According to HSE, ordered Sn0.6Si0.3Ge0.1 [R3m] (at 4.5 GPa) has an average volume per atom of 27.1 Å³/atom.

According to PET-OMat-S (machine-learned potential), N3NbTi2 [Immm] has a formation energy from the elements of -1.50 eV/atom.

According to LDA, β-SrCN2 [R-3m] (remark: doubtful: it includes the strain energy of another functional's geometry) has a formation energy from the elements of -1.00 eV/atom. As measured, SrCN2 (phase not stated) has a formation enthalpy of -72.5 kcal/mol (298 K).

According to LDA, O8SiSn6 [F-43m] (remark: without LO-TO splitting) has a top zone-centre optical mode of 836 cm⁻¹.

According to HSE, spinel Ge3N4 (+2% uniaxial strain along [001], other dimensions held) has a calculated E_g of 3.31 eV.

At the LDA level, Sn2STe [R-3m] (at 2 GPa) shows a lowest ω_opt(Γ) (< 0 if imaginary) of 17.89 cm⁻¹.

At the PET-OMat-S (machine-learned potential) level, ordered ScIn0.5Al1.5Sb3 [Pm] shows a bulk elastic modulus of 47 GPa.

According to r²SCAN, Cu3Fe2 [I4/mmm] has a lowest ω_opt(Γ) (< 0 if imaginary) of 108.7 cm⁻¹.

At the r²SCAN+SOC level, ordered Be2ZnS1.5Se1.5 [P3m1] shows a formation energy from the elements of -0.97 eV/atom.

At the optPBE-vdW level, OV [P4/nmm] shows a N(E) within ~0.2 eV of E_F of 0.781 states/eV per atom and a Fermi velocity averaged over the Fermi surface of 3.340 10⁵ m/s.

At the r²SCAN+rVV10 level, Ga2LaMgNi2 [P-3m1] (at 3 GPa) shows an average volume per atom of 17.3 Å³/atom.

According to DD-RSH-CAM+SOC, O8PbSiSn2 [Cmmm] has a calculated E_g of 3.18 eV.

According to BEEF-vdW, AlScZr2 [P4/mmm] has a lowest ω_opt(Γ) (< 0 if imaginary) of 110.7 cm⁻¹.

According to r²SCAN, Ba2HgO2Cl2 [C2/m] has a cell length a of 11.99 Å, a cell parameter along the b axis of 4.212 Å, a cell length c of 8.045 Å, a ρ of 5.509 g/cc, an average nearest-neighbor distance ⟨d_NN⟩ of 2.541 Å and a lattice angle β of the conventional cell of 120.9 °.

At the r²SCAN level, K6O2S [P-31m] shows an average volume per atom of 30.7 Å³/atom.

According to OFR2, Au2CdZr3 [P4/mmm] has a N(E) within ~0.2 eV of E_F of 0.964 states/eV per atom.